{"compound": "LiHV2O6", "space_group": "R3", "system": "at 1.5 GPa", "method": "MACE-MPA-0+D3(BJ) (machine-learned potential)", "volume [Å³ per atom]": 9}